DFT results

## Mg3Zr (P4/mmm), neutral Mg interstitial, 32-atom cell
r²SCAN results
N(E) within ~0.4 eV of EF: 0.532 states/eV per atom

## orthorhombic lanthanum iridium boride (La2Ir5B4) (Fmmm, No. 69)
HSE12s results
N(E) within ~0.4 eV of EF: 0.217 states/eV per atom

## Hf3Au2CuAl3 (P31m)
r2SCAN-L results
N(E) within ~0.4 eV of EF: 0.448 states/eV per atom

## Y3ZrO (Pm-3m), neutral Y interstitial, 40-atom cell
HSE06 results
N(E) within ~0.4 eV of EF: 0.865 states/eV per atom

## RuCoAl (F-43m), neutral Ru vacancy, 24-atom cell
HSE06 results
N(E) within ~0.4 eV of EF: 0.372 states/eV per atom
near-EF spin polarization: -2.03 %
total spin moment per cell: 21.54 μB
largest atomic spin magnetic moment: 2.279 μB

## tetragonal BaIn6AlGa intermetallic (P4mm, No. 99)
rev-vdW-DF2 results
N(E) within ~0.4 eV of EF: 0.485 states/eV per atom

## cubic KCuF3, neutral H_i, 40-atom cell
r2SCAN+D4 results
N(E) within ~0.4 eV of EF: 0.349 states/eV per atom

## rhombohedral TiTaCo3Cu intermetallic (R3m, No. 160), neutral V_Ti, 24-atom cell
optPBE-vdW results
N(E) within ~0.4 eV of EF: 1.310 states/eV per atom
near-EF spin polarization: -13.31 %
total spin moment per cell: 3.468 μB
largest atomic spin magnetic moment: 0.661 μB

## Nb2GaC MAX phase, Mg_Nb, 1 in 16
TASK results
N(E) within ~0.4 eV of EF: 0.342 states/eV per atom

## orthorhombic YScPd intermetallic (Pnma, No. 62), Au_Pd, 1 in 8
PBEsol results
N(E) within ~0.4 eV of EF: 1.053 states/eV per atom

## monoclinic ZrSnPtSe3Te3 (Cm, No. 8)
rev-vdW-DF2 results
N(E) within ~0.4 eV of EF: 0.284 states/eV per atom

## orthorhombic ReAu5 intermetallic (Amm2, No. 38)
HSE06 results
N(E) within ~0.4 eV of EF: 0.370 states/eV per atom
near-EF spin polarization: -8.24 %
largest atomic spin magnetic moment: 2.610 μB

## hexagonal magnesium antimonide (Mg15Sb) (P-6m2, No. 187)
LAK results
N(E) within ~0.4 eV of EF: 0.362 states/eV per atom

## rhombohedral titanium sulfide (Ti2S3) (R-3, No. 148), Sn_Ti (site 2 of 3), 1 in 12
r²SCAN results
N(E) within ~0.4 eV of EF: 0.580 states/eV per atom

## MgY2Al (P4/mmm)
r²SCAN results
N(E) within ~0.4 eV of EF: 0.656 states/eV per atom

## tetragonal Ta2Ni9Al intermetallic (P4/mmm, No. 123), neutral Al_Ni (site 4 of 4), 48-atom cell
SG4 results
N(E) within ~0.4 eV of EF: 0.831 states/eV per atom

## cubic cadmium selenide (CdSe) (Fm-3m, No. 225), Te_Cd, 1 in 16
PBEsol results
N(E) within ~0.4 eV of EF: 0.147 states/eV per atom

## monoclinic Au7Cd2Ag intermetallic (Cm, No. 8)
N12 results
N(E) within ~0.4 eV of EF: 0.281 states/eV per atom
Au7Ag3–Au7Cd3 mixing energy (C2/m endmembers as reference): -8.809 meV atom⁻¹

## rhombohedral Ti2AgAl3 intermetallic (R-3m, No. 166), neutral V_Al, 24-atom cell
PBEsol results
N(E) within ~0.4 eV of EF: 0.870 states/eV per atom
near-EF spin polarization: -10.42 %

## orthorhombic Y2AuZn3Ga4 intermetallic (C222, No. 21)
PBEsol results
N(E) within ~0.4 eV of EF: 0.317 states/eV per atom

## monoclinic TiMoSeTe3 (C2/m, No. 12)
TM results
N(E) within ~0.4 eV of EF: 0.663 states/eV per atom

## SrRh2P2 (I4/mmm), As substituting for P, 1 in 10
r²SCAN results
N(E) within ~0.4 eV of EF: 0.625 states/eV per atom

## monoclinic gold silver indium antimonide (Au6AgIn2Sb) (Cm, No. 8), Pb_In (10-fold site), 1 in 6
HSE06 results
N(E) within ~0.4 eV of EF: 0.255 states/eV per atom

## cubic WZn6 intermetallic (Fm-3m, No. 225), neutral V_W, 28-atom cell
LDA results
N(E) within ~0.4 eV of EF: 0.284 states/eV per atom

## trigonal Hf2TaSe4Te2 (P3m1, No. 156), neutral V_Ta, 36-atom cell
r2SCAN+D3(BJ) results
N(E) within ~0.4 eV of EF: 0.243 states/eV per atom

## YPt2Ge (Pnma), In substituting for Ge, 1 in 8
PBEsol results
N(E) within ~0.4 eV of EF: 0.360 states/eV per atom

## cubic Mn3Ir intermetallic (Pm-3m, No. 221), neutral C_i, 32-atom cell
PBEsol results
remark: doubtful
N(E) within ~0.4 eV of EF: 1.111 states/eV per atom
near-EF spin polarization: 2.80 %
total spin moment per cell: 1.05 μB
largest atomic spin magnetic moment: 1.136 μB

## rhombohedral ZrTaCoNi3 intermetallic (R3m, No. 160)
PBEsol results
remark: doubtful: the average over energy may be far from the value at the Fermi level itself, and can even change the other way
N(E) within ~0.4 eV of EF: 1.143 states/eV per atom

## tetragonal YHfCu4 intermetallic (P4/mmm, No. 123), Ag_Cu (10-fold site), 3.12% Ag
PBEsol results
N(E) within ~0.4 eV of EF: 0.403 states/eV per atom

## AlB2-type MgB2 (P6/mmm, No. 191)
HSE06 results
N(E) within ~0.4 eV of EF: 0.178 states/eV per atom

## MnFe3Ni2 (P4mm), Pt substituting for Ni (next to 6 Fe, 4 Mn and 4 Ni), 25% Pt
r²SCAN results
remark: doubtful: it relaxed to a cell whose proportions differ from the given one's by over 8%
N(E) within ~0.4 eV of EF: 0.709 states/eV per atom
near-EF spin polarization: -64.63 %
total spin moment per cell: 28.07 μB
largest atomic spin magnetic moment: 3.746 μB

## trigonal PtCuAl intermetallic (P-3m1, No. 164), neutral V_Cu (site 2 of 2), 36-atom cell
HSE06 results
N(E) within ~0.4 eV of EF: 0.277 states/eV per atom